Computed values

CrB-type MoB, +3.6% isotropic strain within the (100) plane by HSE06 (remark: without LO-TO splitting) → top zone-centre optical mode 614 cm^-1
CdV₂Te₄ (C2/m), lattice fixed to that of MgV₂Te₄ by r2SCAN (remark: without LO-TO splitting) → top zone-centre optical mode 250 cm^-1
Lu₂PdAg (P4/mmm), lattice fixed to that of Y₂PdAg by PET-OMat-S (machine-learned potential) (remark: without LO-TO splitting) → top zone-centre optical mode 107 cm^-1
high-temperature hexagonal BaAl₂O₄, under uniaxial strain of -1.5% in the [1-100] direction by PET-MAD-S 1.6+D3(BJ) (machine-learned potential) (remark: without LO-TO splitting) → top zone-centre optical mode 966 cm^-1
MgScTiCSn (Pmmm), +2.25% uniaxial strain along [010] by r2SCAN (remark: without LO-TO splitting) → top zone-centre optical mode 570 cm^-1
MnRh2Ga (Fm-3m) by r2SCAN (remark: without LO-TO splitting) → top zone-centre optical mode 244 cm^-1
Hf₃GeO₈ (I-42m) by r2SCAN (remark: without LO-TO splitting) → top zone-centre optical mode 771 cm^-1
Ge₃Si₅C₈ (P3m1) by PBEsol (remark: without LO-TO splitting) → top zone-centre optical mode 911 cm^-1